Computed values

[r²SCAN] hafnium zirconate (HfZrO4) in Pc, complex formed by an O vacancy and a Zr vacancy (V(O)–V(Zr)), O site, 2 Hf + 1 Zr neighbours at a mean 2.11 Å, net moment 1 μB at charge +1 and 0 μB at charge 0, metastable form at charge 0 (remark: this method missed its lab check): transition level ε(1+/0) measured from the VBM = 0.79 eV, transition level ε(1+/0) measured down from the CBM = 3.67 eV
[HSE] molybdenite (molybdenum(IV) sulfide) in P63/mmc, N substituting for S (N(S)), total spin moment of 1 μB in the 0 charge state and 0 μB in the -1 charge state: transition level ε(0/1−) measured from the VBM = 0.24 eV, transition level ε(0/1−) measured down from the CBM = 1.10 eV
[rev-vdW-DF2] silicon adatom on a single layer of WSi2N4 in vacuum, with no substrate (remark: such values missed their lab check): transition level ε(1+/0) measured from the VBM = 0.19 eV, transition level ε(1+/0) measured down from the CBM = 1.89 eV, position of the +1/0 defect transition level relative to E_vac = -5.16 eV, transition level ε(0/1−) measured from the VBM = 1.68 eV, transition level ε(0/1−) measured down from the CBM = 0.40 eV, position of the 0/-1 defect transition level relative to E_vac = -3.67 eV
[G0W0 from r²SCAN + r²SCAN relaxation energies] cubic scandium(III) oxide, Mo interstitial (Mo(i)) (remark: a lower state may be missing; less sure for a partly filled d or f shell; an unsure finite-size correction; the host's gap may be too narrow; not converged with the cell's size; not checked against measurements): transition level ε(6+/5+) measured from the VBM = 0.96 eV
[DD-RSH-CAM + a hydrogenic model with r²SCAN's band mass] InAlP2 in P-4m2, Cu interstitial (Cu(i)) (remark: a lower state may be missing; less sure for a partly filled d or f shell; this method missed its lab check): transition level ε(1+/0) measured from the VBM = 2.33 eV, transition level ε(1+/0) measured down from the CBM = 0.05 eV
[HISS] baddeleyite (zirconium oxide), Sc substituting for Zr (Sc(Zr)), total spin moment of 2 μB in the +1 charge state and 1 μB in the 0 charge state, with a metastable structure in the 0 charge state (remark: the same atoms are lower as another defect; the host itself traps this carrier about as well; this method missed its lab check): transition level ε(1+/0) measured from the VBM = 0.96 eV, transition level ε(1+/0) measured down from the CBM = 5.18 eV
[HSE] aluminium nitride (AlN), Os substituting for Al (Os(Al)), total spin moment of 1 μB in the 0 charge state and 2 μB in the -1 charge state: transition level ε(0/1−) measured from the VBM = 3.84 eV, transition level ε(0/1−) measured down from the CBM = 1.75 eV
[r²SCAN] 4H-carborundum, complex formed by S substituting for C and Ti substituting for Si (S(C)–Ti(Si)), most stable configuration of each charge state (remark: not checked against measurements): transition level ε(2+/1+) measured from the VBM = 1.62 eV, shift per unit pressure of the (+2/+1) defect level measured from the valence band edge, ET − EV = 6 meV/GPa, pressure coefficient of the energy separation from the (+2/+1) level up to the CBM = -4 meV/GPa
[r²SCAN] monoclinic HfO2 in P21/c, F on O's site next to La on Hf's site, in its lowest form at each charge (remark: its two charges lie on unlike sites or axes; one charge would lose its carrier to a band; not checked against measurements): transition level ε(1+/0) measured from the VBM = -0.03 eV, shift per unit pressure of the (+1/0) defect level measured from the valence band edge, ET − EV = 9 meV/GPa, pressure coefficient of the energy separation from the (+1/0) level up to the CBM = -3 meV/GPa
[DD-RSH-CAM] Aurivillius-phase SrBi2Ta2O9 in Cmc21, Be on Bi's site (remark: this method missed its lab check): transition level ε(3+/2+) measured from the VBM = 1.66 eV, transition level ε(3+/2+) measured down from the CBM = 2.78 eV, transition level ε(2+/1−) measured from the VBM = 1.69 eV, transition level ε(2+/1−) measured down from the CBM = 2.75 eV
[G0W0 from r²SCAN + r²SCAN relaxation energies] hafnium orthosilicate (HfSiO4) in I41/amd, Cu interstitial (Cu(i)) (remark: a lower state may be missing; less sure for a partly filled d or f shell; the carriers may be the host's own; the host's gap may be too narrow; not converged with the cell's size; not checked against measurements): transition level ε(2+/1+) measured from the VBM = 2.59 eV, transition level ε(1+/1−) measured from the VBM = 6.24 eV
[HSE] zinc-blende boron monoarsenide, complex formed by antisite As on the B sublattice and antisite As on the B sublattice (As(B)–As(B)), most stable configuration of each charge state (remark: the spin is unsure; the pair may not be bound; not checked against measurements): transition level ε(2+/1+) measured from the VBM = 0.76 eV, shift per unit pressure of the (+2/+1) defect level measured from the valence band edge, ET − EV = -8 meV/GPa, pressure coefficient of the energy separation from the (+2/+1) level up to the CBM = 2 meV/GPa